1. Ba4LiZn (P4/mmm, #123): PET-OMat-S (machine-learned potential) K_0 10 GPa
2. TiTaNb (I4mm, #107): AM05 V/N 17.2 Å3/atom